DFT results

## InAlP2 (P-4m2) with Si on 12.5% of the In sites (1.4×10²¹ cm⁻³), ordered alloy, periodic array of neutral dopants, at the undoped r2SCAN lattice, no spin-orbit coupling
HSE06 on r²SCAN geometries results
remark: not checked against measurements; the Fermi level is uncertain; the sampled k-points may miss some valleys
Fermi level position with respect to the conduction band edge (EF − Ec): 0.403 eV

## ruthenium monosilicide (RuSi) (Pm-3m), Na impurity, rich limits from the elemental reference phases or the onset of spontaneous vacancy formation, neglecting secondary compound phases
PBEsol on r²SCAN geometries results
remark: the same calculation in r2SCAN missed its lab check; may not be converged with the cell's size; this route is in doubt
equilibrium activation energy Q for diffusion via Si vacancies in the Ru-rich limit, measured from its lowest-energy site: 2.64 eV
equilibrium activation energy Q for diffusion via Si vacancies in the Si-rich limit, measured from its lowest-energy site: 3.56 eV

## rearranged form of fluorinated α-Al2O3(1-102), with terminal F and bridging F, after replacing 0.8 O per nm² by 2 F each, reaction O(surface) + 2 HF(g) → 2 F(surface) + H2O(g), periodic surface cell, 1.22 nm² in area
r²SCAN+rVV10 results
remark: not checked against measurements; a rebuilt layer, which a real surface needn't reach
mean ΔE_rxn from zero up to this coverage: -1.85 eV

## reaction Co(EtCp)2(g) + 5 HCHO(g) → Co(s) + 2 cyclo[C(CHCH3)CHCHCHCH](g) + 5 CO(g) + 6 H2(g)
rev-vdW-DF2 results
remark: this method missed its lab check, putting depositions too far uphill
reaction energy without zero-point or thermal corrections: 4.09 eV
ΔrG at 200 °C, pi = 1 bar for every gas: -1.51 eV
ΔrG at 300 °C, pi = 1 bar for every gas: -2.44 eV
ΔrG at 400 °C, pi = 1 bar for every gas: -3.38 eV

## clean GaAs(110), C atom (bonded to H and 2 C; C-C 1.38 to 1.43 Å) of intact adsorbed Pt(MeCp)Me3, areal coverage of 0.74 per square nanometer
HSE06 ΔSCF on r²SCAN+rVV10 geometries results
remark: its lab check passed, but had no case like this; partly dissociated, with a bond stretched by over 18%
C 1s core ionization energy (relative to the vacuum level of the surface with no adsorbate, calibrated using one experimental peak): 289.12 eV

## Hf-site Sn in amorphous Hf41Si11N48, averaged over sites
PBEsol on r²SCAN geometries results
remark: not checked against measurements; a learned potential made the glass; other atoms move most in some hops; some hops end in hardly any well; some hops differ from the host atom's; sites were chosen for an easy hop of the host's atom
activation energy of the vacancy hop relative to that of Hf itself (difference in barriers minus vacancy binding): -1.36 eV

## monoclinic zirconia (P2_1/c), scandium-carbon pair (ScZr–CO), charge 0, spin 1/2, on the O site with 3 Zr at a mean 2.09 Å, about C1 symmetry, nucleus: Sc with 6 O at 2.07 to 2.26 Å and 1 C at 2.30 Å, part of the defect, 2.3 Å from the atom with the most spin
r²SCAN on HSE06 geometries results
remark: this charge is never the stable one
∫(ρ↑ − ρ↓) dV over the atom's Voronoi cell: 0.044 electrons

## Ge(111) with a monolayer of H (one on each outermost Ge atom), etch step (*Ge)3Ge(OH) + H2O(g) + H2O(g) → (*Ge)2Ge(OH)2 + *GeH + H2O(g) (H2O breaking the Ge-Ge back bond, with a second H2O as the proton's relay), simulation box with 1.25 nm² in-plane area
HSE06-D3(BJ)//r²SCAN+rVV10 with a ωB97M-V cluster correction results
remark: r2SCAN+rVV10 missed its lab check on barriers
Ea (from the adsorbed state): 2.96 eV
saddle-point energy relative to the separated-reactant asymptote: 2.13 eV
E(TS) − E(adsorbed products): 1.67 eV

## atom of boron in place of silicon at the coincidence boundary between (0001)-oriented titanium and the Si-terminated (111) face of CoSi2, one impurity atom per 0.86 nm², near-coincidence match of 7:12 surface cells, in-plane rotation 10.9°, misfit accommodated by straining the titanium -2.2% and -2.2%
r²SCAN results
remark: this method missed its lab check; an idealized interface, with no sites tried inside the Ti; the partner has distorted; the fracture surfaces are metastable; may depend strongly on the coverage; the host has moments that may be an artifact; the interface was relaxed in a higher electronic state; the conductor would break within itself first
ΔW_sep per solute atom (Rice-Wang), solute on the Ti fracture surface, negative for embrittlement: 1.04 eV
Δ(2γ_int), solute on the Ti fracture surface: 0.19 J/m2

## aqueous-phase HF attack that cleaves the Al–O bond of the Al-silicate model cluster Al(OH)2(H2O)-OSi(OH)3, 3 additional explicit H₂O, etchant at 1 mol L⁻¹, path starting with binding of the new group at the metal center
ωB97M-V/C-PCM//B3LYP-D4 results
remark: this method missed its lab check; the metal has fewer neighbors than in many solids, so may react far more easily than its film; the metal may hold too few waters; ωB97M-V's barriers on metals are below measured ones; forms with a further bridge, which can be much lower, were left out
log10 of the Eyring rate constant per bond (s⁻¹) at 25 °C and 1 M etchant: 4.3

## amorphous HfO2 with 6.7 OH per nm², surface Hf atom (bonded to 6 O, and to F of the adsorbate; 1.8 Å below the adsorbate-free surface's top heavy atom) beside intact adsorbed TiF4, coverage 0.84 per nm²
PBEsol ΔSCF on r²SCAN+rVV10 geometries results
remark: its lab check passed, but had no case like this; one small patch, and a learned potential made the glass; partly dissociated, with a bond stretched by over 18%; a bond of the surface opens; less sure for a transition metal in a compound
XPS chemical shift of Hf 4f7/2 from the substrate component: 0.63 eV

## silica (SiO2) (P3_121), decohesion between adjacent (01-11) planes, α-quartz phase, O/O termination, interlayer spacing of 0.94 Å at the cut
r²SCAN results
remark: not checked against measurements; the slab may have begun to change phase, so it may depend on the thickness; the clean faces are a reconstruction, which may need heat to form; may depend on the slab's thickness; the indices depend on the axes' setting, which may be turned 180° about c from the usual one
relaxed cleavage energy (sum over both faces, 1×1 cell): 2.38 J/m2

## I/TiN(100) with 5.6 I atoms nm⁻² adsorbed on the originally clean surface, reaction I(g) → I(surface), periodic surface cell, 0.71 nm² in area
r²SCAN+rVV10 results
remark: not checked against measurements
mean ΔE_rxn from zero up to this coverage: -2.87 eV

## surface decomposition of CHNH2* to CHNH* + H* on the Al termination of NiAl(100)
optB88-vdW//rev-vdW-DF2 results
remark: not checked against measurements
energy of reaction with all species adsorbed separately: -1.01 eV

## adsorbed Mn cluster of size n = 6 on Ti(0001), most stable of the structures adsorbed flat
GGA-PBEsol results
remark: includes a change of the slab's own moment; the program warned about an electronic state; the slab's magnetism may be an artefact; its magnetic state differs between methods
shortest Mn-Mn bond length in the cluster: 2.50 Å
d_min(Ti_surf): 2.27 Å
cluster net spin magnetic moment from Hirshfeld analysis: 15.6 μB
cluster adhesion energy referenced to the unrelaxed gas-phase cluster in its supported shape (positive means bound): 15.78 eV

## amorphous indium gallium zinc oxide with an atomic ratio of In:Ga:Zn = 2:1:3, In atom (neighbours O at 2.06, 2.07, 2.12, 2.28 and 2.51 Å; nearest metal Ga at 2.90 Å; 4.53 Å from the defect) at an O vacancy with one H 2.9 Å away (charge 0; as H on metal; the missing O was bonded to 3 In; the metals nearest to the vacant site are In at 2.1 Å, In at 2.5 Å, In at 2.6 Å, Ga at 2.7 Å and Ga at 3.1 Å)
HSE06 on r²SCAN geometries results
remark: a learned potential made the glass; the structure isn't a minimum in HSE06; it may ionize in a larger cell; this form is never the stable one in HSE06
s-orbital spin population in the atom's PAW sphere: 0.002 electrons
α minus β p-electron population in the atom's PAW sphere: 0.000 electrons
d-projected spin population within the atomic PAW sphere: 0.000 electrons